With HISS, we obtain for orthorhombic TaCoSe5 (Cmcm, #63) a theoretical bandgap of 0.00 eV.

Calculations on cubic Ti6IrPd (Pm-3, #200) with PBEsol+DMFT yield a long-time d-shell moment in the paramagnet (maximum over sites) of 0.239 μ_B, an instantaneous d-shell moment (maximum over sites) of 1.650 μ_B and a mass enhancement m*/m of 1.219.

Calculations on monoclinic C6H10O6 (C2, #5) (under 6 GPa) with HSE06+D3 yield a unit-cell parameter a of 14.35 Å, a cell parameter along the b axis of 3.848 Å, a length of lattice vector c of 6.468 Å, a calculated density of 1.857 g/cm^3, a mean distance to the closest neighbouring atom of 1.131 Å and a minimum distance from H to its nearest neighbors of 1.029 Å.

Calculations on Pd2AgCu3 (Fddd) with DFT-HSE06 yield a theoretical bandgap of 0.00 eV.

With MACE-MPA-0 (machine-learned potential), we obtain for tetragonal Ti2WCr3 (P4/mmm, #123) a bulk modulus B of 193 GPa.

Calculations on monoclinic InSb3S2Se2Te2 (Cm, #8) with rev-vdW-DF2 yield a mean atomic volume of 27.9 Å3/atom.

Calculations on tetragonal TbYIn2Al4 (P4/mmm, #123) with DFT-r2SCAN yield a magnetization M of 0.74 μB/atom.

With DFT-PBEsol, we obtain for tetragonal Pb4SSeTe2 (P4/mmm, #123) an E_form of -0.40 eV per atom.